First-principles data

PBE0-D3(BJ)/SMD//B3LYP-D4 gives the reaction of OH⁻ with the SiGe oxide model cluster Ge(OH)₃-OSiH₃ in water that breaks the Ge–O bond (4 additional explicit water molecules, 1 M etchant, associative mechanism) (remark: this method missed its lab check; in ωB97M-V/SMD it lies below a neighboring minimum, so is no barrier from that side) a G_rel of the 2nd TS (H transfer, 25 °C, reference: reactants at infinite separation) of 9.7 kJ mol⁻¹.
r²SCAN with HSE06 band edges gives an interstitial Pd atom (Pdᵢ) in YAG (YAG) (space group Ia3̄d, cubic) (at the chemical-potential limit giving the lowest formation energy, Δμ(Pd) = 0 eV (elemental reference)) (remark: a lower state may be missing; not checked against measurements) a defect formation energy at the valence band maximum (q = +2) of 0.25 eV, a defect formation energy at the valence band maximum (q = +1) of 2.93 eV, a defect formation energy at the valence band maximum (q = 0) of 6.30 eV and a midgap formation energy of 6.05 eV.
LDA predicts that HfO₂:(Al,H) in the polar Pca2₁ phase, 3.12% cation-site Al and 1.56% anion-site H (zero stress, single Hf₃₁AlO₆₃H SQS, single domain, axis 1 ∥ long axis, axis 3 ∥ P (fluorite reference)) (remark: not checked against measurements) has a piezoelectric coefficient d33 of -2.9 pm/V, a piezoelectric coefficient d31 of -1.6 pm/V, a piezoelectric coefficient d32 of -1.8 pm/V, a piezoelectric coefficient d15 of -1.9 pm/V, a piezoelectric coefficient d24 of 7.5 pm/V and an effective piezoelectric coefficient d33,f of a clamped film along c of -4.07 pm/V.
PBEsol + Landauer transport gives the hydrogen-containing Σ = 13 (510)[001] symmetrical tilt boundary in body-centred cubic W (interstitially segregated, 1.3 solute atoms per square nanometre) (remark: the same calculation in r2SCAN missed its lab check on pure metals' clean boundaries; may not be converged) a RA_doped − RA_clean of -0.045 fΩ m², a RA product of 0.709 fΩ m², a mean electron reflection probability of 40.5 % and an area-normalised Landauer conductance, G/A of 0.5717 ×10¹⁵ S/m².
HISS predicts that a regular Ge-Ge bond with an added N atom near the GeO₂/Ge(001) interface (at a depth of 1.1 Å in the Ge from interface 1) (remark: one site in one model; a metastable level in HSE06; a nearby site is lower; a lower state of another sort isn't counted; the same calculation in HSE06 missed its lab check) has a trap energy ET − EV for the 0/-1 transition, referenced to the Ge valence band of 0.62 eV.
TASK on r²SCAN geometries gives Zn₂SnO₄ (P₄₁₂₂) with 3.12% of the O sites occupied by H (1.5×10²¹ cm⁻³) (ordered neutral dopant array, site next to 3 zinc and 1 tin atoms, undoped r2SCAN cell, site symmetry 1, no spin-orbit coupling) (remark: not checked against measurements; the Fermi level is uncertain) a penetration of the Fermi level into the conduction band of 0.979 eV.
r2SCAN gives an O atom (bonded to 1 In, 1 Ga and 2 Zn; 2.85 Å from the defect) at an O vacancy (charge 0; the missing O was bonded to 3 In and 1 Zn; nearest metals In at 1.9 Å, In at 2.2 Å, Zn at 2.5 Å, In at 2.6 Å and Ga at 3.2 Å) in amorphous In-Ga-Zn-O (In:Ga:Zn = 4:1:1) (remark: not checked against measurements; a learned potential made the glass; with the core hole its sign may differ) an initial-state O 1s core-level binding energy shift relative to the O average in the defect-free film of 0.50 eV and an O 1s BE shift (initial state only, same atom, defective minus pristine) of 0.58 eV.
r²SCAN+rVV10 gives the etch step (*O)SiF3 + HF(g) + iPrOH(g) → *OH + CH3(CH(CH3)(OH))(g) + SiF4(g) (HF breaking the last Si-O back bond, with iPrOH as the proton's relay; once the site has reacted with 1 HF) on hydroxylated α-quartz SiO₂(0001) with 9.7 geminal silanols per nm² (surface unit cell of 1.44 nm²) (remark: not checked against measurements) a total binding energy of the two co-adsorbed molecules before reaction (negative if bound) of -1.50 eV, an overall reaction energy, separated reactants to separated products of -0.22 eV, a reaction energy before product desorption, relative to the separated reactants of -0.93 eV and an energy change on desorption of both gaseous products of 0.71 eV.